Calculated properties

## potassium thallium manganese chloride (KTlMnCl4) (P2_1/m, no. 11)
r2SCAN+U+rVV10 shifted to the HSE06 gap results
optical absorption edge at 1 μm⁻¹ (direct transitions only): 5.14 eV
calculated absorption onset energy minus bandgap: 0.05 eV
optical absorption edge at 10 μm⁻¹ (direct transitions only): 5.34 eV
α_direct at λ = 589 nm: 0.00 per μm
ideal solar conversion efficiency of a 0.5 micron thick PV cell without phonon-assisted absorption: 0.0 %

## BaSb2B2O7 (R32)
r2SCAN shifted to the HSE06 gap results
optical absorption edge at 1 μm⁻¹ (direct transitions only): 4.14 eV
calculated absorption onset energy minus bandgap: 0.56 eV
optical absorption edge at 10 μm⁻¹ (direct transitions only): 4.20 eV
α_direct at λ = 589 nm: 0.00 per μm
ideal solar conversion efficiency of a 0.5 micron thick PV cell without phonon-assisted absorption: 0.0 %

## C10H17BN4O5 (P2_1, no. 4)
r2SCAN+rVV10 shifted to the HSE06 gap results
optical absorption edge at 1 μm⁻¹ (direct transitions only): 4.69 eV
calculated absorption onset energy minus bandgap: 0.00 eV
optical absorption edge at 10 μm⁻¹ (direct transitions only): 4.69 eV
α_direct at λ = 589 nm: 0.00 per μm
ideal solar conversion efficiency of a 0.5 micron thick PV cell without phonon-assisted absorption: 0.0 %

## francium bismuth cadmium chloride (FrBiCdCl6) (P312, no. 149)
r2SCAN+rVV10 shifted to the HSE06 gap results
optical absorption edge at 1 μm⁻¹ (direct transitions only): 5.08 eV
calculated absorption onset energy minus bandgap: 0.06 eV
optical absorption edge at 10 μm⁻¹ (direct transitions only): 5.15 eV
α_direct at λ = 589 nm: 0.00 per μm
ideal solar conversion efficiency of a 0.5 micron thick PV cell without phonon-assisted absorption: 0.0 %

## ordered Cs0.4Li0.6Br (C2/m, no. 12)
r2SCAN+rVV10 shifted to the HSE06 gap results
optical absorption edge at 1 μm⁻¹ (direct transitions only): 5.81 eV
calculated absorption onset energy minus bandgap: 0.11 eV
optical absorption edge at 10 μm⁻¹ (direct transitions only): 6.76 eV
α_direct at λ = 589 nm: 0.00 per μm
ideal solar conversion efficiency of a 0.5 micron thick PV cell without phonon-assisted absorption: 0.0 %

## potassium silver zirconium fluoride (KAgZrF6) (P312, no. 149)
r2SCAN shifted to the HSE06 gap results
optical absorption edge at 1 μm⁻¹ (direct transitions only): 6.38 eV
calculated absorption onset energy minus bandgap: 0.96 eV
optical absorption edge at 10 μm⁻¹ (direct transitions only): 6.80 eV
α_direct at λ = 589 nm: 0.00 per μm
ideal solar conversion efficiency of a 0.5 micron thick PV cell without phonon-assisted absorption: 0.0 %

## Rb2GeOSeS (C2/m, no. 12)
r2SCAN+rVV10 shifted to the HSE06 gap results
optical absorption edge at 1 μm⁻¹ (direct transitions only): 3.86 eV
calculated absorption onset energy minus bandgap: 0.31 eV
optical absorption edge at 10 μm⁻¹ (direct transitions only): 4.53 eV
α_direct at λ = 589 nm: 0.00 per μm
ideal solar conversion efficiency of a 0.5 micron thick PV cell without phonon-assisted absorption: 0.2 %

## C18H26N4O10S2 (P-1)
r2SCAN+rVV10 shifted to the HSE06 gap results
optical absorption edge at 1 μm⁻¹ (direct transitions only): 4.05 eV
calculated absorption onset energy minus bandgap: 0.07 eV
optical absorption edge at 10 μm⁻¹ (direct transitions only): 4.13 eV
α_direct at λ = 589 nm: 0.00 per μm
ideal solar conversion efficiency of a 0.5 micron thick PV cell without phonon-assisted absorption: 0.0 %

## Rb2GeCl2F4 (C2/m, no. 12)
r2SCAN shifted to the HSE06 gap results
optical absorption edge at 1 μm⁻¹ (direct transitions only): 6.42 eV
calculated absorption onset energy minus bandgap: 0.23 eV
optical absorption edge at 10 μm⁻¹ (direct transitions only): 7.32 eV
α_direct at λ = 589 nm: 0.00 per μm
ideal solar conversion efficiency of a 0.5 micron thick PV cell without phonon-assisted absorption: 0.0 %

## nickel(II) stannate (R3c, no. 161)
r2SCAN+U shifted to the HSE06 gap results
optical absorption edge at 1 μm⁻¹ (direct transitions only): 3.61 eV
calculated absorption onset energy minus bandgap: 0.66 eV
optical absorption edge at 10 μm⁻¹ (direct transitions only): 4.66 eV
α_direct at λ = 589 nm: 0.00 per μm
ideal solar conversion efficiency of a 0.5 micron thick PV cell without phonon-assisted absorption: 1.7 %

## ordered Cs0.8Rb0.2F (I4/m, no. 87)
r2SCAN shifted to the HSE06 gap results
optical absorption edge at 1 μm⁻¹ (direct transitions only): 7.64 eV
calculated absorption onset energy minus bandgap: 0.38 eV
optical absorption edge at 10 μm⁻¹ (direct transitions only): 8.38 eV
α_direct at λ = 589 nm: 0.00 per μm
ideal solar conversion efficiency of a 0.5 micron thick PV cell without phonon-assisted absorption: 0.0 %

## RbAs4O6At (P6/mmm, no. 191)
r2SCAN+rVV10 shifted to the HSE06 gap results
optical absorption edge at 1 μm⁻¹ (direct transitions only): 3.76 eV
calculated absorption onset energy minus bandgap: 0.49 eV
optical absorption edge at 10 μm⁻¹ (direct transitions only): 3.81 eV
α_direct at λ = 589 nm: 0.00 per μm
ideal solar conversion efficiency of a 0.5 micron thick PV cell without phonon-assisted absorption: 0.3 %

## RbLu(NH2)4 (C2/c)
r2SCAN shifted to the HSE06 gap results
optical absorption edge at 1 μm⁻¹ (direct transitions only): 4.07 eV
calculated absorption onset energy minus bandgap: 0.09 eV
optical absorption edge at 10 μm⁻¹ (direct transitions only): 5.63 eV
α_direct at λ = 589 nm: 0.00 per μm
ideal solar conversion efficiency of a 0.5 micron thick PV cell without phonon-assisted absorption: 0.0 %

## SrPb2SnBr8 (P2/m)
r2SCAN+rVV10 shifted to the HSE06 gap results
optical absorption edge at 1 μm⁻¹ (direct transitions only): 3.33 eV
calculated absorption onset energy minus bandgap: 0.33 eV
optical absorption edge at 10 μm⁻¹ (direct transitions only): 3.51 eV
α_direct at λ = 589 nm: 0.00 per μm
ideal solar conversion efficiency of a 0.5 micron thick PV cell without phonon-assisted absorption: 1.8 %

## SrMgF4 (P21)
r2SCAN shifted to the HSE06 gap results
optical absorption edge at 1 μm⁻¹ (direct transitions only): 9.32 eV
calculated absorption onset energy minus bandgap: 0.23 eV
optical absorption edge at 10 μm⁻¹ (direct transitions only): 9.99 eV
α_direct at λ = 589 nm: 0.00 per μm
ideal solar conversion efficiency of a 0.5 micron thick PV cell without phonon-assisted absorption: 0.0 %

## rubidium lithium beryllium bromide (RbLiBeBr4) (P2_1/m, no. 11)
r2SCAN+rVV10 shifted to the HSE06 gap results
optical absorption edge at 1 μm⁻¹ (direct transitions only): 6.13 eV
calculated absorption onset energy minus bandgap: 0.78 eV
optical absorption edge at 10 μm⁻¹ (direct transitions only): 6.84 eV
α_direct at λ = 589 nm: 0.00 per μm
ideal solar conversion efficiency of a 0.5 micron thick PV cell without phonon-assisted absorption: 0.0 %

## ordered K0.8Na0.2Cl (R-3m, no. 166)
r2SCAN+rVV10 shifted to the HSE06 gap results
optical absorption edge at 1 μm⁻¹ (direct transitions only): 6.55 eV
calculated absorption onset energy minus bandgap: 0.04 eV
optical absorption edge at 10 μm⁻¹ (direct transitions only): 7.28 eV
α_direct at λ = 589 nm: 0.00 per μm
ideal solar conversion efficiency of a 0.5 micron thick PV cell without phonon-assisted absorption: 0.0 %

## Lu(SeO3)F (P2_1/m, no. 11)
r2SCAN shifted to the HSE06 gap results
optical absorption edge at 1 μm⁻¹ (direct transitions only): 5.53 eV
calculated absorption onset energy minus bandgap: 0.12 eV
optical absorption edge at 10 μm⁻¹ (direct transitions only): 6.13 eV
α_direct at λ = 589 nm: 0.00 per μm
ideal solar conversion efficiency of a 0.5 micron thick PV cell without phonon-assisted absorption: 0.0 %

## thallium lead vanadium chloride (Tl2PbVCl6) (P-1, no. 2)
r2SCAN+U+rVV10 shifted to the HSE06 gap results
optical absorption edge at 1 μm⁻¹ (direct transitions only): 3.32 eV
calculated absorption onset energy minus bandgap: 0.17 eV
optical absorption edge at 10 μm⁻¹ (direct transitions only): 5.09 eV
α_direct at λ = 589 nm: 0.00 per μm
ideal solar conversion efficiency of a 0.5 micron thick PV cell without phonon-assisted absorption: 2.1 %

## NaBS4O14 (P2_1/c, no. 14)
r2SCAN shifted to the HSE06 gap results
optical absorption edge at 1 μm⁻¹ (direct transitions only): 8.46 eV
calculated absorption onset energy minus bandgap: 0.59 eV
optical absorption edge at 10 μm⁻¹ (direct transitions only): 9.03 eV
α_direct at λ = 589 nm: 0.00 per μm
ideal solar conversion efficiency of a 0.5 micron thick PV cell without phonon-assisted absorption: 0.0 %

## Ag2Pd(NO2)4 (P2_1/c, no. 14)
r2SCAN shifted to the HSE06 gap results
optical absorption edge at 1 μm⁻¹ (direct transitions only): 3.60 eV
calculated absorption onset energy minus bandgap: 0.07 eV
optical absorption edge at 10 μm⁻¹ (direct transitions only): 3.88 eV
α_direct at λ = 589 nm: 0.00 per μm
ideal solar conversion efficiency of a 0.5 micron thick PV cell without phonon-assisted absorption: 0.9 %

## uranyl dichloride (Pnma, no. 62)
r2SCAN shifted to the HSE06 gap results
optical absorption edge at 1 μm⁻¹ (direct transitions only): 3.48 eV
calculated absorption onset energy minus bandgap: 0.05 eV
optical absorption edge at 10 μm⁻¹ (direct transitions only): 3.56 eV
α_direct at λ = 589 nm: 0.00 per μm
ideal solar conversion efficiency of a 0.5 micron thick PV cell without phonon-assisted absorption: 1.4 %

## sodium hexafluoroplumbate(IV) (P4_2/mnm, no. 136)
r2SCAN shifted to the HSE06 gap results
optical absorption edge at 1 μm⁻¹ (direct transitions only): 5.95 eV
calculated absorption onset energy minus bandgap: 0.28 eV
optical absorption edge at 10 μm⁻¹ (direct transitions only): 6.25 eV
α_direct at λ = 589 nm: 0.00 per μm
ideal solar conversion efficiency of a 0.5 micron thick PV cell without phonon-assisted absorption: 0.0 %

## C12H25NO5 (P1)
r2SCAN+rVV10 shifted to the HSE06 gap results
optical absorption edge at 1 μm⁻¹ (direct transitions only): 6.69 eV
calculated absorption onset energy minus bandgap: 0.18 eV
optical absorption edge at 10 μm⁻¹ (direct transitions only): 6.73 eV
α_direct at λ = 589 nm: 0.00 per μm
ideal solar conversion efficiency of a 0.5 micron thick PV cell without phonon-assisted absorption: 0.0 %

## Rb2SiTe3O12 (R-3m, no. 166)
r2SCAN shifted to the HSE06 gap results
optical absorption edge at 1 μm⁻¹ (direct transitions only): 3.74 eV
calculated absorption onset energy minus bandgap: 0.99 eV
optical absorption edge at 10 μm⁻¹ (direct transitions only): 4.60 eV
α_direct at λ = 589 nm: 0.00 per μm
ideal solar conversion efficiency of a 0.5 micron thick PV cell without phonon-assisted absorption: 0.4 %

## LaBiO2S (P2_1/m, no. 11)
r2SCAN shifted to the HSE06 gap results
optical absorption edge at 1 μm⁻¹ (direct transitions only): 3.76 eV
calculated absorption onset energy minus bandgap: 0.36 eV
optical absorption edge at 10 μm⁻¹ (direct transitions only): 4.14 eV
α_direct at λ = 589 nm: 0.00 per μm
ideal solar conversion efficiency of a 0.5 micron thick PV cell without phonon-assisted absorption: 0.4 %

## K5H3Br2 (C2/m, no. 12)
r2SCAN+rVV10 shifted to the HSE06 gap results
optical absorption edge at 1 μm⁻¹ (direct transitions only): 4.80 eV
calculated absorption onset energy minus bandgap: 0.32 eV
optical absorption edge at 10 μm⁻¹ (direct transitions only): 5.23 eV
α_direct at λ = 589 nm: 0.00 per μm
ideal solar conversion efficiency of a 0.5 micron thick PV cell without phonon-assisted absorption: 0.0 %

## Mg2CdO3 (P-3m1)
r2SCAN shifted to the HSE06 gap results
optical absorption edge at 1 μm⁻¹ (direct transitions only): 3.96 eV
calculated absorption onset energy minus bandgap: 0.32 eV
optical absorption edge at 10 μm⁻¹ (direct transitions only): 4.52 eV
α_direct at λ = 589 nm: 0.00 per μm
ideal solar conversion efficiency of a 0.5 micron thick PV cell without phonon-assisted absorption: 0.1 %

## LiAcOI2 (P4/nmm, no. 129)
r2SCAN+rVV10 shifted to the HSE06 gap results
optical absorption edge at 1 μm⁻¹ (direct transitions only): 5.07 eV
calculated absorption onset energy minus bandgap: 0.85 eV
optical absorption edge at 10 μm⁻¹ (direct transitions only): 5.41 eV
α_direct at λ = 589 nm: 0.00 per μm
ideal solar conversion efficiency of a 0.5 micron thick PV cell without phonon-assisted absorption: 0.0 %

## Cd3(SeO3)2(SeO4) (P2_1, no. 4)
r2SCAN shifted to the HSE06 gap results
optical absorption edge at 1 μm⁻¹ (direct transitions only): 5.13 eV
calculated absorption onset energy minus bandgap: 0.16 eV
optical absorption edge at 10 μm⁻¹ (direct transitions only): 5.47 eV
α_direct at λ = 589 nm: 0.00 per μm
ideal solar conversion efficiency of a 0.5 micron thick PV cell without phonon-assisted absorption: 0.0 %

## vanadium dioxide fluoride (Cc, no. 9)
r2SCAN shifted to the HSE06 gap results
optical absorption edge at 1 μm⁻¹ (direct transitions only): 3.36 eV
calculated absorption onset energy minus bandgap: 0.18 eV
optical absorption edge at 10 μm⁻¹ (direct transitions only): 4.06 eV
α_direct at λ = 589 nm: 0.00 per μm
ideal solar conversion efficiency of a 0.5 micron thick PV cell without phonon-assisted absorption: 1.7 %

## Ba2HgO2At2 (C2/m, no. 12)
r2SCAN shifted to the HSE06 gap + spin-orbit coupling results
optical absorption edge at 1 μm⁻¹ (direct transitions only): 3.13 eV
calculated absorption onset energy minus bandgap: 0.29 eV
optical absorption edge at 10 μm⁻¹ (direct transitions only): 3.80 eV
α_direct at λ = 589 nm: 0.00 per μm
ideal solar conversion efficiency of a 0.5 micron thick PV cell without phonon-assisted absorption: 2.9 %